crystal & case & method & result \\
\hline
Si$_{0.5}$Ge$_{0.5}$(100)-(2 × 1) with singly H-capped dimer atoms and 0.8 × 10¹⁴ cm⁻² of H replaced by F & recoil ejection of SiF from the surface, SiF launched outward along the surface normal as a whole with 8.598 eV, one trajectory, 2 Si-Si and 1 Si-Ge bonds to the substrate, Si 1.57 Å under the highest atom, 1.22 nm² surface cell, 0 K & r²SCAN molecular dynamics & kinetic energy of the SiF along the normal (at 8.8 fs) 7.65 eV; kinetic energy of the SiF along the normal (at 19.3 fs) 5.40 eV; kinetic energy of the SiF along the normal (at 29.8 fs) 3.75 eV; kinetic energy of the SiF along the normal (at 44.8 fs) 2.78 eV; kinetic energy of the SiF along the normal (at 59.8 fs) 2.26 eV; kinetic energy of the SiF along the normal (at 77.8 fs) 1.72 eV \\
chlorine-terminated silicon (111) surface (one Cl per topmost atom) after replacing 0.9 chlorine atoms per square nanometer with fluorine & recoil ejection of SiF from the surface, one run with SiF recoiling as a unit at an initial 7.732 eV along the outward normal, bound to the surface by 3 Si–Si bonds, its Si starting 2.07 Å below the uppermost atom, 1.15 nm² supercell at 0 K & r²SCAN molecular dynamics & kinetic energy of the SiF along the normal (at 9.38 fs) 6.82 eV; kinetic energy of the SiF along the normal (at 19.89 fs) 4.71 eV; kinetic energy of the SiF along the normal (at 33.26 fs) 2.71 eV; kinetic energy of the SiF along the normal (at 49.62 fs) 1.96 eV; kinetic energy of the SiF along the normal (at 67.88 fs) 1.57 eV; kinetic energy of the SiF along the normal (at 90.71 fs) 1.20 eV \\